Calculated properties

monoclinic hafnium oxide, scandium–titanium complex (Sc$_{\mathrm{Hf}}$–Ti$_{\mathrm{Hf}}$), charge 0, spin 1/2, about C1 symmetry, nucleus: O with 3 Hf at 2.03 to 2.16 Å, 2.85 Å from the atom with the most spin by PBEsol on HSE06 geometries (remark: a lower, rearranged state exists) → ¹⁷O isotropic hyperfine coupling constant -3.25 MHz, A$_{dip}$(¹⁷O) (A∥ = A$_{iso}$ + 2A_dip) -8.72 MHz, e²qQ/h for ¹⁷O -0.96 MHz, net spin within the atom's Voronoi cell 0.055 electrons
reaction Al(CH2CHCH2)(N(CH3)2)* → Al(N(CH3)2)* + CH2CHCH2* on Al-terminated NiAl(100) by optB88-vdW//rev-vdW-DF2 (remark: the same calculation in rev-vdW-DF2 missed its lab check) → activation energy (E$_{a}$) relative to the adsorbed reactant state 0.78 eV
zinc-blende InP in F-43m, interstitial Be, in the lowest form on its migration path by DFT (r2SCAN) (remark: a rival form or path lies close; this method missed its lab check) → P$_{min}$ (q = +2, E$_{F}$ at VBM), lowest principal value of the elastic dipole tensor P$_{ij}$ (P > 0 for expansion) 3.4 eV, elastic dipole P$_{mid}$ (intermediate eigenvalue, positive for outward expansion of the crystal), charge +2, E$_{F}$ = VBM 3.4 eV, maximum eigenvalue of the elastic dipole tensor P$_{ij}$ for q = +2 and E$_{F}$ = E$_{VBM}$ (positive = expansive) 8.2 eV
sapphire (alumina), hafnium–oxygen complex (Hf$_{\mathrm{Al}}$–O$_{\mathrm{i}}$), charge 0, spin 1/2, about C1 symmetry, nucleus: Al with 6 O at 1.83 to 2.03 Å, 1.91 Å from the atom with the most spin by hybrid DFT (HSE06) (remark: this charge is never the stable one; the isotropic part lacks core polarization) → ²⁷Al Fermi contact coupling A$_{iso}$ -11.9 MHz, ²⁷Al anisotropic hyperfine constant b (A∥ = a + 2b) 0.86 MHz
Ru(0001), with a quarter layer of O in hcp hollows (2×2), O atom (in CH3O; bonded to C, and to 3 Ru of the surface) of the adsorbed product of the step MeOH → OMe* + H* (MeOH dissociates at a bond to H), coverage 0.99 per nm² by r2SCAN+rVV10 (remark: the product may have lower forms) → O-C bond distance 1.43 Å, minimum adsorbate–substrate bond length d(O–Ru) 2.12 Å, maximum O–Ru bond distance to the substrate 2.15 Å, height h above the top non-H atom of the adsorbate-free slab 0.4 Å
bixbyite indium oxide in Ia$\bar{3}$, osmium-for-indium substitution (Os$_{\mathrm{In}}$), charge +1, spin 1, on the In site with 6 O at a mean 2.18 Å, about Ci symmetry, nucleus: Os with 6 O at 1.99 to 2.05 Å, part of the defect and with the most spin by r2SCAN on HSE06 geometries (remark: transition-metal guests' couplings missed their lab check; the orbital term is left out, and may be large; the isotropic part lacks core polarization; in a test radical the isotropic part was over 25% off the all-electron value) → Os-189 anisotropic HFCC b (A∥ = a + 2b) 32.2 MHz
uncovered (111) face of rhodium, band of the C-C stretch of CH bonded to two C and Rh (mixed with the bend of CH bonded to two C and Rh; the higher in wavenumber of 2 such; 2 modes per cell) at the reacting site before the step C5H5* + H* → CpH (earlier: CpH dissociates at a bond to H), 1.0 nm² cell by DFT-PBEsol → ⟨d⟩ of the stretching bonds 1.462 Å
NaCl-type CaO with 1 Ba substituted for Ca per 16 formula units, stress-free, space group Im-3m, pseudocubic axes a ≤ b ≤ c, single domain at 0 K and fixed strain by r2SCAN+rVV10 with PBEsol's Born charges and ε∞ (remark: this method missed its lab check) → isotropic average of the static dielectric tensor 17.2, static ε$_{r}$ (E ∥ a) 17.2, static permittivity ε$_{b}$ 17.2, static permittivity parallel to the c axis 17.2